DFT results

r2SCAN run on PtSnS [R3] finished: cell volume per atom = 19.6 Å³/atom